{"formula": "reactant-side complex (gas-phase protolysis, RuO(OH)₂F₂ + H₂O → RuO(OH)₃F + HF)", "case": "spin-zero state", "xc": "ωB97X-D3(BJ)", "Ru-F distance (bond that the reaction breaks) [Å]": 1.89, "Ru-F Mayer bond order (bond that the reaction breaks)": 0.75, "H-O distance (bond that the reaction breaks) [Å]": 0.97, "H-O Mayer bond order (bond that the reaction breaks)": 0.97, "Ru-O distance (bond that the reaction forms) [Å]": 3.77, "Ru-O Mayer bond order (bond that the reaction forms)": 0.00}
{"formula": "product complex for the gas-phase silylation reaction RuF₅ + Si₂Cl₆ → Ru(SiCl₃)F₄ + SiCl₃F", "case": "on the quartet potential energy surface", "xc": "ωB97X-D3(BJ)", "Ru-F distance (bond that the reaction breaks) [Å]": 3.69, "Ru-F Mayer bond order (bond that the reaction breaks)": 0.00, "Si-Si distance (bond that the reaction breaks) [Å]": 4.83, "Si-Si Mayer bond order (bond that the reaction breaks)": 0.00, "Ru-Si distance (bond that the reaction forms) [Å]": 2.44, "Ru-Si Mayer bond order (bond that the reaction forms)": 0.80}